{"compound": "monoclinic ordered Ga₁.₅Al₀.₅O₃", "space_group": "Cm, no. 8", "system": "(100) in-plane biaxial strain of -1.6%", "method": "MACE-MPA-0 (machine-learned potential)", "volume [Å³/atom]": 10.5}